- otherwise clean InSb(110) surface, reaction Cl* + H* → HCl(g) (recombinative desorption) at two bonded surface atoms (In-Cl and Sb-H), 1.80 nm² supercell: ωB97M-V//r²SCAN+rVV10 (remark: r2SCAN+rVV10 missed its lab check on barriers) activation barrier 1.47 eV, reverse barrier (from the adsorbed products) 0.84 eV
- F-covered SiO2(0001) (α-quartz, 9.7 F/nm²), etch step (*O)SiF3 + CH3F(g) → *OCH3 + SiF4(g) (CH3F breaking the last Si-O back bond; once the site has reacted with 1 HF), cell area 1.44 nm²: rev-vdW-DF2//r²SCAN+rVV10 (remark: r2SCAN+rVV10 missed its lab check on barriers; a barrierless path may exist; a higher saddle may lie on the way; other bonds change too; the saddle covers only a later part of the step) activation barrier (from the adsorbed state) 3.15 eV, transition-state energy (relative to the separated reactants) 2.92 eV, overall barrier (largest rise from any state to a later one, desorption included) 3.15 eV
- hydrogen-passivated germanium (001) surface with 2×1 periodicity, reaction GeCl2(g) + H* → GeHCl2* (insertion in a surface bond) at a surface Sn atom next to Ge, 2.56 nm² supercell: ωB97M-V//r²SCAN+rVV10 (remark: not checked against measurements) activation barrier (from the adsorbed state) 1.17 eV, transition-state energy (relative to the separated reactants) 0.45 eV, reverse barrier 1.65 eV, overall barrier (largest rise from any state to a later one) 1.17 eV
- hydroxylated monoclinic HfO2(-111), with 2.3 terminal OH and 2.3 bridging OH per nm², reaction O-H* + TiI4 → O-TiI3* + HI (first ligand exchange), cell area 1.31 nm²: rev-vdW-DF2//r²SCAN+rVV10 (remark: r2SCAN+rVV10 missed its lab check on barriers; a lower path may exist) activation barrier (from an intermediate) 0.91 eV, transition-state energy (relative to the separated reactants) -1.05 eV, reverse barrier (from an intermediate) 1.20 eV, overall barrier (largest rise from any state to a later one, desorption included) 1.01 eV
- otherwise H-covered Si/Ge(001)-(2×1) with 1 ML Si, reaction Cl* + H* → HCl(g) (recombinative desorption) at the two atoms of one dimer (Si-Cl and Si-H), 2.56 nm² supercell: RPBE//r²SCAN+rVV10 (remark: r2SCAN+rVV10 missed its lab check on barriers; no saddle was found) activation barrier 2.43 eV
- otherwise clean AlAs(110) surface, reaction AsH3(g) + CH3* → AsH2* + CH4(g) (exchange with a surface group; the molecule's H atom bonds to the surface group's C atom, and the rest of the molecule stays on the surface) at a surface Al atom, neighbouring As site occupied by H, cell area 1.36 nm²: rev-vdW-DF2//r²SCAN+rVV10 (remark: not checked against measurements) activation barrier (from the adsorbed state) 0.89 eV, transition-state energy (relative to the separated reactants) 0.15 eV, reverse barrier (from the adsorbed products) 1.08 eV
- (111)-oriented silicon in which every top surface atom carries one H atom, etch step (*Si)SiBr3 + HBr(g) → *SiH + SiBr4(g) (HBr breaking the last Si-Si back bond; once the site has reacted with 2 HBr), cell area 1.15 nm²: r²SCAN+rVV10 (remark: this method missed its lab check on barriers) activation barrier (from the adsorbed state) 1.31 eV, transition-state energy (relative to the separated reactants) 1.10 eV, overall barrier (largest rise from any state to a later one, desorption included) 1.31 eV
- hydroxylated hexagonal La2O3(0001) at a coverage of 10.0 OH per nm², reaction O-H* + AlMe3 → O-AlMe2* + CH4 (first ligand exchange), 1.20 nm² supercell: r²SCAN+rVV10 (remark: this method missed its lab check on barriers) activation barrier (from the adsorbed state) 0.72 eV, transition-state energy (relative to the separated reactants) -1.60 eV
- otherwise adsorbate-free GaN(10-10) slab with an applied in-plane strain of −1.5%, reaction H* + H* → H2(g) (recombinative desorption) at two bonded surface atoms (Ga-H and N-H), 1.28 nm² supercell: rev-vdW-DF2//r²SCAN+rVV10 (remark: r2SCAN+rVV10 missed its lab check on barriers) activation barrier 2.44 eV, reverse barrier (from the adsorbed products) 0.78 eV
- Ge(111) with a full layer of H, one on each top Ge atom, etch step (*Ge)3GeCl + HF(g) → (*Ge)2GeClF + *GeH (HF breaking the Ge-Ge back bond), 1.25 nm² supercell: r²SCAN+rVV10 (remark: this method missed its lab check on barriers) activation barrier (from the adsorbed state) 2.15 eV, transition-state energy (relative to the separated reactants) 1.85 eV, reverse barrier 1.35 eV
- hydroxylated β-Ga2O3(010), with 5.8 terminal OH and 5.8 bridging OH per nm², reaction O-H* + ZnCl2 → O-ZnCl* + HCl (first ligand exchange), 1.37 nm² cell: HSE06-D3(BJ)//r²SCAN+rVV10 (remark: r2SCAN+rVV10 missed its lab check on barriers; a higher saddle may lie on the way; a lower path may exist; the saddle covers only a later part of the step) activation barrier (from the adsorbed state) 1.37 eV
- β-Si3N4(0001) (NH2: 6.0/nm², NH: 6.0/nm²), reaction N-H* + Si3H8 → N-SiH2(SiH3)* + SiH4 (first ligand exchange), cell area 1.50 nm²: HSE06-D3(BJ)//r²SCAN+rVV10 (remark: r2SCAN+rVV10 missed its lab check on barriers; a higher saddle may lie on the way; the saddle covers only part of the step) activation barrier (from the adsorbed state) 1.14 eV, transition-state energy (relative to the separated reactants) 0.54 eV, reverse barrier (from the adsorbed products) 1.51 eV, overall barrier (largest rise from any state to a later one, desorption included) 1.14 eV
- otherwise clean InP(111)A 2×2 surface, reaction AsH3(g) + CH3* → AsH2* + CH4(g) (exchange with a surface group; the molecule's H atom bonds to the surface group's C atom, and the rest of the molecule stays on the surface) at a surface In atom, neighbouring P site occupied by H, cell area 1.80 nm²: rev-vdW-DF2//r²SCAN+rVV10 (remark: not checked against measurements) activation barrier (from the adsorbed state) 0.82 eV, transition-state energy (relative to the separated reactants) 0.46 eV, reverse barrier (from the adsorbed products) 1.71 eV
- AlN(10-10), with one NH2 on each top Al and one H on each top N, reaction N-H* + SiH2(NEt2)2 → N-SiH2(NEt2)* + HNEt2 (first ligand exchange), 0.93 nm² cell: HSE06-D3(BJ)//r²SCAN+rVV10 (remark: r2SCAN+rVV10 missed its lab check on barriers; a higher saddle may lie on the way; crowded by its periodic images) activation barrier (from the adsorbed state) 0.85 eV, transition-state energy (relative to the separated reactants) -0.03 eV, reverse barrier (from the adsorbed products) 0.93 eV, overall barrier (largest rise from any state to a later one, desorption included) 0.85 eV
- amorphous Zn2SiO4, reaction Si-O + NH3 → Si-NH2 + H-O of one molecule with one Si-O bond, at the bond with the lowest transition state found: rev-vdW-DF2 on r²SCAN+rVV10 geometries (remark: barely checked against measurements; a learned potential made the glass; probably about 0.2 eV too low, to judge by coupled cluster on molecules; the search is unsure in glasses with a metal; includes the molecule's move from another atom, where it may react more easily) activation barrier (from the molecule's lowest state beside the bond) 1.06 eV
- bare Ta(110) surface, reaction MoCl4* → MoCl3* + Cl* (further dissociation; following MoCl5 → MoCl4* + Cl*; the grafted Mo is bonded to four Ta of the surface), 1.23 nm² supercell: rev-vdW-DF2//r²SCAN+rVV10 (remark: not checked against measurements; a lower path may exist; the starting surface has a lower form) activation barrier 0.09 eV